DFT results

| Compound | Space group | Theory | Result |
|---|---|---|---|
| chalcopyrite LiGaTe2 | I-42d | r²SCAN+rVV10 | magnetization M 0.00 μ_B/atom |
| Zr2MoN2 | P4/nmm | DFT-r2SCAN | magnetization M 0.00 μ_B/atom |
| ScZrN2 | R-3m, no. 166 | r²SCAN+rVV10 | compression modulus 241 GPa |
| Cs4BaP (102) | P4/nmm, no. 129 | DFT-r2SCAN | E_vac − EF 1.94 eV |